Computed values

crystal	symmetry	functional	enthalpy of formation [eV atom⁻¹]
EuYNi2Ge4	Amm2, No. 38	r²SCAN	-0.70
Gd[B(OH)4](SO4)·2H2O	P2_1/m, No. 11	r2SCAN+rVV10	-1.73
C6H3Ag2ClO4S	P2_1/c, No. 14	r2SCAN+rVV10	-0.36
MgGa2Br4	C2/m	r2SCAN+rVV10	-1.00
CsCmMo2O8	Pccm, No. 49	r²SCAN	-2.58
Ca3Ag5Al6	Pmmn, No. 59	r²SCAN	-0.29
Tl3NpS3	P2_1/m, No. 11	r2SCAN+rVV10	-1.01
YCu3Ti4O12	Im-3, No. 204	r2SCAN+U	-2.67
YAuOSe	P21	r²SCAN	-2.08
HfRhIn5	P4/mmm, No. 123	r²SCAN	-0.29
ZrTa2Ir9	P4/mmm, No. 123	r²SCAN	-0.78
BaHfIr	P4/nmm, No. 129	r²SCAN	-0.60
SrZr4N6	Cmcm, No. 63	r²SCAN	-1.76
Pt2NiAl	Cmmm	r²SCAN	-0.67
KNa2AgBr4	Cmcm, No. 63	r2SCAN+rVV10	-1.47
V9O17	P1, No. 1	r2SCAN+U	-2.47
SrLaCuGe3	Fmmm, No. 69	r²SCAN	-0.71
Mn2RhI6	C2/m, No. 12	r2SCAN+U+rVV10	-0.61
C10H6N2O6Re2	P21/m	r2SCAN+rVV10	-0.38
K4P2S6·4H2O	P2_1/c, No. 14	r²SCAN	-1.09
Ca2AlTiSi2O9F	P1, No. 1	r²SCAN	-3.38
V2CrCo3Ga2	Pn-3m, No. 224	r²SCAN	-0.25
CsSrNbO4	P2_1/m, No. 11	r²SCAN	-2.81
Y2Ga3	Cmcm, No. 63	r²SCAN	-0.77
LiBSe2	I-42d, No. 122	r²SCAN	-0.66
KCuTiSe3	P2_1/m, No. 11	r²SCAN	-1.16
Sc2RuAl3	R-3m, No. 166	r²SCAN	-0.66
YScCTe	P-6m2, No. 187	r²SCAN	-1.03
Rh5ZnIn4	P4/mmm, No. 123	r²SCAN	-0.52
Na4PmTb3Te8	R-3m, No. 166	r2SCAN+rVV10	-1.57
BaIr2In3	Cmcm, No. 63	r²SCAN	-0.41
ordered Ba0.5Sr1.5PuN3	C2/m, No. 12	r²SCAN	-1.07